Calculated properties

Calculations on TaHf2Mo3Al2 (C2) with HSE yield a heat of formation of -0.14 eV/atom.

Calculations on Ti3AgGa2 (P4/mmm) with GGA-PBEsol yield a K_0 of 130 GPa.

With PET-MAD-S 1.6+D3(BJ) (machine-learned potential), we obtain for Rb4SSe (P4/mmm) (biaxially strained by +0.5% in the (001) plane) an elastic strain energy of 0.201 meV atom⁻¹ and an average in-plane stress (tensile positive) of 0.160 GPa.

Calculations on NiSi2 (Fm-3m) with SG4 yield a N(E) within ~0.4 eV of E_F of 0.281 states/eV per atom.

Calculations on Zn2CdHgS3Se (Pm) (+2.4% biaxial strain in the (001) plane) with optB88-vdW yield a computed lowest direct band-gap energy E_dir of 0.435 eV.

Calculations on InGaAlAs3 (Cc) with LDA yield a heat of formation of -0.34 eV/atom.

With MEAM (force field), we obtain for Pt2Mo-type VNi2 (Immm) (-0.8% biaxial strain in the (010) plane) (remark: doubtful: it relaxed to a cell whose proportions differ from the given one's by over 8%; without LO-TO splitting) a maximum zone-center phonon frequency (no LO-TO splitting) of 423 cm^-1.

With PBEsol+U, we obtain for LiVSe3 (Cm) (remark: doubtful) an electron effective mass m* of 1.52 m0.